Calculated properties

compound, space group, method, result
LiNa3O5Te, P-1, DFT-r2SCAN, elastic stiffness constant C45 -1.7 GPa; elastic stiffness constant C46 -0.1 GPa; elastic stiffness constant C56 5.5 GPa
BaMo2O16P4, P2_1/c, r2SCAN+U, elastic stiffness constant C44 33.0 GPa; elastic stiffness constant C55 36.8 GPa; elastic stiffness constant C66 51.7 GPa; elastic stiffness constant C15 -6.0 GPa; elastic stiffness constant C25 5.3 GPa; elastic stiffness constant C35 -23.5 GPa
Ca2Fe6P5, I4/mmm, DFT-r2SCAN, elastic stiffness constant C11 149 GPa; elastic stiffness constant C12 65.9 GPa; elastic stiffness constant C13 38.9 GPa; elastic stiffness constant C33 70.0 GPa; elastic stiffness constant C44 30.3 GPa; elastic stiffness constant C66 65.8 GPa
HoZn2, Imma, DFT-r2SCAN, elastic stiffness constant C44 44.4 GPa; elastic stiffness constant C55 60.6 GPa; elastic stiffness constant C66 42.9 GPa
Y4CON2, I4/mmm, DFT-r2SCAN, elastic stiffness constant C11 317 GPa; elastic stiffness constant C12 76.4 GPa; elastic stiffness constant C13 75.6 GPa; elastic stiffness constant C33 302 GPa; elastic stiffness constant C44 118 GPa; elastic stiffness constant C66 123 GPa
Ga4PdPtY2, Amm2, DFT-r2SCAN, elastic stiffness constant C44 47.6 GPa; elastic stiffness constant C55 65.1 GPa; elastic stiffness constant C66 86.1 GPa
HfRh2Cu, P4/mmm, DFT-r2SCAN, elastic stiffness constant C11 295 GPa; elastic stiffness constant C12 146 GPa; elastic stiffness constant C13 178 GPa; elastic stiffness constant C33 291 GPa; elastic stiffness constant C44 113 GPa; elastic stiffness constant C66 115 GPa
Ba4TeSe3, Pmmm, r2SCAN+rVV10, elastic stiffness constant C11 66.4 GPa; elastic stiffness constant C12 11.9 GPa; elastic stiffness constant C13 36.4 GPa; elastic stiffness constant C22 89.7 GPa; elastic stiffness constant C23 11.9 GPa; elastic stiffness constant C33 66.4 GPa
Al4O8Si, C2/m, DFT-r2SCAN, elastic stiffness constant C44 120 GPa; elastic stiffness constant C55 107 GPa; elastic stiffness constant C66 135 GPa; elastic stiffness constant C15 -30.5 GPa; elastic stiffness constant C25 -8.5 GPa; elastic stiffness constant C35 -22.3 GPa
MnOF, C2/m, r2SCAN+U, elastic stiffness constant C44 77.3 GPa; elastic stiffness constant C55 35.0 GPa; elastic stiffness constant C66 18.3 GPa; elastic stiffness constant C15 8.3 GPa; elastic stiffness constant C25 6.3 GPa; elastic stiffness constant C35 -3.4 GPa
Y3CoIn, P-1, DFT-r2SCAN, elastic stiffness constant C45 -0.4 GPa; elastic stiffness constant C46 0.3 GPa; elastic stiffness constant C56 -2.5 GPa
C7H12N2O3, P-1, r2SCAN+rVV10, elastic stiffness constant C11 22.6 GPa; elastic stiffness constant C12 10.5 GPa; elastic stiffness constant C13 9.5 GPa; elastic stiffness constant C22 23.2 GPa; elastic stiffness constant C23 12.5 GPa; elastic stiffness constant C33 23.9 GPa
Fe2Ga4Zr3, C2/m, DFT-r2SCAN, elastic stiffness constant C44 72.6 GPa; elastic stiffness constant C55 44.1 GPa; elastic stiffness constant C66 95.5 GPa; elastic stiffness constant C15 -12.6 GPa; elastic stiffness constant C25 18.3 GPa; elastic stiffness constant C35 -32.4 GPa
BeCl3Cs, C2/m, r2SCAN+rVV10, elastic stiffness constant C44 7.2 GPa; elastic stiffness constant C55 7.2 GPa; elastic stiffness constant C66 11.9 GPa; elastic stiffness constant C15 1.8 GPa; elastic stiffness constant C25 1.1 GPa; elastic stiffness constant C35 -0.1 GPa
Ru4Si12Y3, Cmce, DFT-r2SCAN, elastic stiffness constant C44 97.4 GPa; elastic stiffness constant C55 98.1 GPa; elastic stiffness constant C66 95.6 GPa
AlLi3O4Rb2, Ibam, DFT-r2SCAN, elastic stiffness constant C11 145 GPa; elastic stiffness constant C12 19.5 GPa; elastic stiffness constant C13 19.2 GPa; elastic stiffness constant C22 138 GPa; elastic stiffness constant C23 21.1 GPa; elastic stiffness constant C33 89.5 GPa